Calculations on V3MoO6 (R32) with r2SCAN yield a formation enthalpy of -2.43 eV/atom.